Ti6SiAs2 (space group No. 189) was studied in r²SCAN, where its field gradient Vzz (Si) equals -2.50 ×10²¹ V/m², its field gradient's asymmetry (Si) equals 0.00, its field gradient Vzz (As) equals 3.03 ×10²¹ V/m², its field gradient's asymmetry (As) equals 0.00, its quadrupole coupling size (As) equals 22.8 MHz and its highest NQR line (As) equals 11.4 MHz. MgHfPt2Sb2 (space group I-42d) was studied in r²SCAN, where its formation energy equals -0.96 eV per atom. Ti2NbPd (space group No. 123) was studied in r²SCAN, where its states at the Fermi level equals 0.97 per eV per atom. PtAl4B (space group I41/amd) was studied in r²SCAN, where its formation energy equals -0.48 eV per atom. Within r²SCAN, CaCo2B2 (space group No. 70) is found to have a mean Bader basin volume (Ca) of 12.1 Å³, a mean Bader basin volume (Co) of 12.8 Å³ and a mean Bader basin volume (B) of 11.0 Å³. C18H14Cl2PdS2 (space group No. 2) was studied in r2SCAN+rVV10 shifted to the HSE06 gap, where its refractive index at long wavelengths equals 1.89, its electronic permittivity equals 3.57, its refractive index at 589 nm equals 1.95, its birefringence at long wavelengths equals 0.130, its birefringence at 589 nm equals 0.131 and its Abbe number equals 19. SbAtBr2 (space group No. 12) was studied in r2SCAN+rVV10, where its electron effective mass equals 0.51 electron masses. Within r²SCAN, Ag5Au7 (space group C2/m) is found to have a resistivity times mean free path along worst axis of 11.9 ×10⁻¹⁶ Ω m². SrMg9Ga2 (space group No. 141) was studied in r²SCAN, where its bulk modulus equals 40 GPa. CaYNi8C2 (space group No. 191) was studied in r²SCAN, where its volume equals 11.9 Å³ per atom. Within r²SCAN, ZnIn5Ga4 (space group No. 12) is found to have an interband ε2 (3 eV) of 4.9 and an interband ε2 (5 eV) of 1.1. C9H11ClCu2O10 (space group No. 63) was studied in r2SCAN+rVV10, where its magnetic moment equals 0.00 μB per atom. Within r2SCAN+U, NiAu2InO6 (space group No. 15) is found to have a volume of 11.9 Å³ per atom. Within r²SCAN, La6CuIn5 (space group No. 65) is found to have a formation energy of -0.53 eV per atom. K3Zn2PdF9 (space group P-3m1) was studied in r²SCAN, where its volume equals 14.0 Å³ per atom. Ca2Cu2Zn (space group C2/c) was studied in r²SCAN, where its interband ε2 (0.5 eV) equals 120, its interband ε2 (0.75 eV) equals 65, its interband ε2 (1 eV) equals 41, its interband ε2 (1.25 eV) equals 25, its interband ε2 (1.5 eV) equals 15 and its interband ε2 (2 eV) equals 9.9.